Calculated properties

| Crystal | Symmetry | System | Method | Remark | Defect formation energy [eV] |
|---|---|---|---|---|---|
| Ir4Co | C2/m | neutral Co-on-Ir antisite, 30-atom cell, Co-rich | GGA-PBEsol | doubtful: it relaxed to a cell whose proportions differ from the given one's by over 8% | 0.18 |
| Y3Rh4In7 | P-1 | neutral point defect Y_Rh (9-fold site), 28-site supercell, all Δμ = 0 relative to the elemental phases | r2SCAN+SOC | doubtful: it includes the strain energy of another functional's geometry | 1.93 |
| Na2CdSnCl6 | R3 | neutral point defect Vac_Na (site 2 of 2), 40-site supercell, all Δμ = 0 relative to the elemental phases | r2SCAN+rVV10 | - | 4.02 |
| CaCu2Al | P63/mmc | neutral point defect Vac_Cu, 32-site supercell, all Δμ = 0 relative to the elemental phases | mBEEF | doubtful: it includes the strain energy of another functional's geometry | 1.07 |
| NiAg2Al4 | I4mm | neutral Ni-on-Ag antisite (site 2 of 2), 35-atom cell, from the pure elements | DFT-LDA | doubtful: it includes the strain energy of another functional's geometry | -0.39 |
| NbMo5PtAg | Pmm2 | neutral point defect Mo_Ag, 32-site supercell, all Δμ = 0 relative to the elemental phases | PET-MAD-S 1.6 (machine-learned potential) | - | -1.44 |
| Sr2SbSnAs | P-1 | neutral Sr-on-Sb antisite, 30-atom cell, from the pure elements | r2SCAN+SOC | doubtful: it includes the strain energy of another functional's geometry | 1.28 |
| Fe11Co5 | P4/mmm | neutral point defect Vac_Fe (site 3 of 4), 32-atom supercell, Fe-rich conditions | SevenNet-l3i5 (machine-learned potential) | - | 1.84 |